Computed values

crystal	space group	functional	reflectance (450 nm) [%]	reflectance (550 nm) [%]	reflectance (633 nm) [%]	reflectance (650 nm) [%]
Ca2Pt2Si3	Cmcm	r2SCAN	43	43	43	43
CaCu2Sn2	C2/m	r2SCAN	49	50	49	48